Simulation summary

formula; symmetry; system; functional; remark; formation energy [eV]
MgMn2Cl6; C2/m, no. 12; V_Cl^{×} defect (next to 3 Mn), 36 atoms per supercell, pure elements as reference; DFT (r2SCAN); "not the ground state; doubtful: it includes the strain energy of another functional's geometry"; 3.90
Hf2TaNb3C6; P-3m1, no. 164; V_C^{×} defect (next to 3 Hf and 3 Nb), 48 atoms per supercell, pure elements as reference; hybrid DFT (HSE06); doubtful: it includes the strain energy of another functional's geometry; 0.88
MgLaPd2Zn; I-4m2, no. 119; Mg_Zn^{×} defect, 25 atoms per supercell, pure elements as reference; hybrid DFT (HSE06); doubtful: it includes the strain energy of another functional's geometry; 0.08
SrHOI; P63mc, no. 186; O_i^{×} defect, 32 atoms per supercell, pure elements as reference; r2SCAN+rVV10; -; 0.28
Ba3Ti2InO9; P-3m1; neutral Ba interstitial, 30-atom cell, from the pure elements; DFT (PBEsol); -; 1.99
ZrTiTe4; P2/m, no. 10; Te_Ti^{×} defect, 24 atoms per supercell, pure elements as reference; r2SCAN+D3(BJ); -; 3.28
Sn4SiGe3; Pm, no. 6; Si_Ge^{×} defect (next to 1 Si and 3 Sn), 32 atoms per supercell, pure elements as reference; DFT (r2SCAN); -; 0.14
Cd5STe4; Cm; neutral Te vacancy (site 4 of 4), 30-atom cell, from the pure elements; SevenNet-l3i5+D3(BJ) (machine-learned potential); -; 2.27
PtAuAl4; P4/mmm, no. 123; V_Au^{×} defect, 24 atoms per supercell, pure elements as reference; DFT (PBEsol); -; 2.92
Na2TiTeO6; R-3; neutral Te-on-Ti antisite, 40-atom cell, from the pure elements; DFT (PBEsol); -; 7.43
K3BiO4; P-1, no. 2; V_K^{×} defect (site 1 of 3), 32 atoms per supercell, pure elements as reference; r2SCAN+D3(BJ); -; 4.40
K2Ca2SbBi; P4mm, no. 99; Sb_Bi^{×} defect, 24 atoms per supercell, pure elements as reference; hybrid DFT (HSE06); doubtful: it includes the strain energy of another functional's geometry; -0.29